Crystal; Symmetry; System; Theory; Remark; Strain perpendicular to the (11-20) plane [%]
ordered SnS1.5Se0.5; P3m1; ε_biax = -1.5% in the (11-20) plane; PBE+D3(BJ); -; 0.599
ordered Cd0.875Zn0.125S; P3m1; ε_biax = +1.6% in the (11-20) plane; PBEsol; -; -1.729
intermetallic CuAl3; R-3m; ε_biax = +0.5% in the (11-20) plane; PBE; doubtful; -0.504
ordered Ga0.4Al0.6As0.6Sb0.4; R3m; ε_biax = +1% in the (11-20) plane; PBEsol; -; -0.675
CHfN2Ti2; P3m1; ε_biax = -1.5% in the (11-20) plane; PBEsol; -; 0.894
t-Te; -; ε_biax = -1.5% in the (11-20) plane; PBE+D3(BJ); -; 1.282
delta-NW; -; ε_biax = -1% in the (11-20) plane; PBEsol; -; 0.759
ordered Sn0.5Ge0.5Se; R-3m; ε_biax = +3% in the (11-20) plane; PBE; -; -1.804
rhombohedral perovskite CsGeI3; -; ε_biax = +0.5% in the (11-20) plane; PBEsol; -; -0.322
NiAs-type MoN; -; ε_biax = +2.25% in the (11-20) plane; r²SCAN; -; -1.567
yttrium oxide (Y2O3); R-3c; ε_biax = -2.4% in the (11-20) plane; PBE; -; 1.948
hexagonal Si2Ta; -; ε_biax = -0.75% in the (11-20) plane; PBEsol; -; 0.345